First-principles data

According to LDA, an isolated sheet of nickel selenide (NiSe) (P4/nmm) (1 ML) (remark: doubtful) has a vacuum work function of 4.85 eV.

According to PBE, the L11 PtAg (101̄0) surface (slab thickness = 5.7 Å) has a vacuum work function of 4.92 eV.

At the PBE level, a (110) film of Fe (about 11 Å thick) (remark: doubtful) shows a vacuum work function of 4.44 eV.

According to PBE, the (110) surface of RuCoGaAl (P4mm) (8.4 Å film) has a vacuum work function of 4.77 eV.